Calculated properties

With DD-PBE0, we obtain for a-InGaZnO (In:Ga:Zn = 3:1:2) with one O atom replaced by F (O site, original bond lengths Ga–O 1.85 Å, Zn–O 2.02 and 2.05 Å, In–O 2.11 Å) (remark: a learned potential made the glass; not checked against measurements; one site in one model) a Fermi level, counted upwards from the conduction band minimum, at which the ion takes two electrons and parts into a neutral O vacancy and a distant ion (charge +1) of 0.24 eV.

Calculations on one impact of a neutral 50 eV Ar atom on amorphous SiO2 slab bearing 1.4 free OH groups per square nanometer (incident at 55° from the normal, on a line that passes 1.36 Å from O 3.6 Å below the top and 1.60 Å from O 4.2 Å below the top, slab at 0 K, depths below the host's highest atom, negative above it) with r2SCAN molecular dynamics (remark: one trajectory, not a mean; a learned potential made the glass) yield a distance between the projectile and the closest atom at time 508.3 fs of 2.98 Å.